First-principles data

Within r2SCAN, K<sub>2</sub>ZnMnF<sub>6</sub> [Fm-3m, no. 225] is found to have a shear modulus of 35 GPa and an E of 91 GPa. Ti2MoCu2 [I4/mmm] (element: H) was studied in r2SCAN, where its average H binding energy at interstitial sites equals 0.30 eV/atom, its ΔV/V<sub>0</sub> on H insertion equals 7.5 %, its hydrogen atoms accommodated per host formula unit equals 2, its decomposition energy after filling with hydrogen (negative if stable) equals 99 meV/atom and its volume increment on hydrogen uptake, ΔV/N_H equals 2.7 Å^3. ZrTi<sub>4</sub>Zn<sub>2</sub> [I4/mmm, no. 139] was studied in r2SCAN, where its net spin moment equals 0.0 μB/atom. Within r²SCAN+rVV10, Ta3NbB4S2 [P3m1] is found to have a mean atomic volume of 13 Å³/atom.